Q: What does r²SCAN give for tetragonal Cs2UO4 (caesium uranate) (I4/mmm, #139)?
A: The cell parameter a is 4.403 angstrom, the c-axis length is 14.97 angstrom, the D_calc is 6.496 g/cc and the mean nearest-neighbour distance is 2.350 angstrom.
In the lab, it shows a = 4.38, c = 14.79 Å (K2MgF4 type) and a density of 6.59 g/cm³ (ceramic, 298 K, theoretical density from X-ray lattice parameters, spark plasma sintered sample, powder XRD).

Q: What does rVV10 give for triclinic C4H12P10S8 (P-1, #2) (under 2 GPa)?
A: The cell parameter a is 5.884 angstrom, the unit cell dimension b is 8.392 angstrom, the c-axis length is 10.91 angstrom, the D_calc is 2.062 g/cc, the mean nearest-neighbour distance is 1.623 angstrom and the minimum distance from P to its nearest neighbors is 1.410 angstrom.

Task: estimate the DD-RSH-CAM result for tetragonal Zr3SiO8 (I-42m, #121).
Answer: calculated minimum direct band gap 7.192 eV

Task: estimate the LDA result for rhombohedral Cr5Al2CN2 (R-3m, #166) (ferromagnetic (11-20) planes stacked antiferromagnetically).
Answer: net magnetization 0.00 μ_B/atom

Q: What does HSE give for BeSn2HgSe4 (P2/m) (remark: doubtful: it includes the strain energy of another functional's geometry)?
A: The ΔE_f is -0.21 eV/atom.

Q: What does GW (G0W0 from HSE06) give for orthorhombic NaC (disodium acetylide) (Immm, #71)?
A: The calculated energy band gap is 6.36 eV.

Q: What does GGA-PBEsol give for FeCo2PtN (P4/mmm) (+2% biaxial strain in the (001) plane) (remark: doubtful)?
A: The MAE (positive for easy axis) is -0.030 meV/atom and the K_u is -0.438 MJ/m³.

Task: estimate the WC result for SnHg3Se4 (I-42m) (-1% uniaxial strain along [100]) (remark: doubtful: the gap is so narrow that the bands may be crossed or inverted).
Answer: calculated minimum direct band gap 1.004 eV

Q: What does HSE12s give for Pd5NiGe4 (Pm) (-1.5% uniaxial strain along [100])?
A: The calculated energy band gap is 0.00 eV.

Q: What does r2SCANh give for B1 aluminium nitride (uniaxial strain ∥ [001]: +1.5%, transverse dimensions constant)?
A: The calculated energy band gap is 6.00 eV.
In the lab, unstrained AlN (adamantine, P63mc) shows a band gap of 6.2 eV (300 K).

Q: What does r²SCAN give for cubic MgPo (magnesium polonide) (F-43m, #216)?
A: The atomic volume is 36.9 Å^3/atom.

Task: estimate the PET-OMAD-S (machine-learned potential) result for CuIn3Sb2S2 (P-4m2).
Answer: arithmetic mean of the Voigt and Reuss shear moduli 19.39 GPa, Young's modulus (Voigt–Reuss–Hill average) 51.82 GPa, C11 91.08 GPa, C12 32.93 GPa, C13 43.43 GPa and C33 59.53 GPa

Q: What does MACE-MPA-0 (machine-learned potential) give for orthorhombic Pd6AuAl2 (Fmmm, #69)?
A: The bulk modulus K is 147 GPa.

Task: estimate the LDA (VWN) result for AsSb (P21/m).
Answer: N(E) within ~0.2 eV of E_F 0.195 states/eV per atom and average v_F 5.998 10⁵ m/s

Q: What does GGA-PBEsol give for tetragonal GeSi7 (P-4m2, #115)?
A: The Debye temperature from elastic constants is 567.0 K.

Q: What does GGA-PBEsol give for Na2AuCoO4 (Pm) (at 2 GPa)?
A: The net magnetization is 0.00 μ_B/atom.

Task: estimate the PBE0 result for orthorhombic tritantalum pentanitride (+2.25% [001]/[010] shear strain) (remark: doubtful: the step to a band edge, which was taken from another method's bands, may not hold here).
Answer: calculated energy band gap 2.89 eV

Task: estimate the r²SCAN result for monoclinic YIn2BiTe4 (P2/m, #10).
Answer: bulk modulus K 31 GPa

Task: estimate the r²SCAN result for pyrochlore Lu2V2O7 (Fd-3m, #227) (spin polarization neglected).
Answer: cell parameter a 9.908 angstrom, D_calc 7.701 g/cc and mean nearest-neighbour distance 1.980 angstrom
Measurements on Lu2V2O7 (cubic, Fd-3m) find a = 9.923 Å.

Task: estimate the HSE result for trigonal Ni3AuSn2 (P3m1, #156) (remark: doubtful: it includes the strain energy of another functional's geometry).
Answer: ΔE_f -0.14 eV/atom

Q: What does GGA-PBEsol give for monoclinic In5Ga3As8 (C2/m, #12) (keeping the In5Ga3Sb8 lattice)?
A: The N(E) within ~0.4 eV of E_F is 0.514 states/eV per atom.

Q: What does r²SCAN give for monoclinic C12H8AgN5Se3 (C2, #5) (remark: doubtful: it includes the strain energy of another functional's geometry)?
A: The ΔE_f is 0.15 eV/atom.

Task: estimate the r²SCAN result for rhombohedral CdBe2S2Se (R3m, #160).
Answer: frequency of the lowest Γ-point optical mode (negative values denote imaginary frequencies) 59.31 cm^-1

Task: estimate the GGA-PBEsol result for Co2WSi3 (P-4m2) (+1.6% biaxial strain in the (001) plane).
Answer: E_strain 7.789 meV/atom and mean in-plane stress σ_∥ (positive = tensile) 5.805 GPa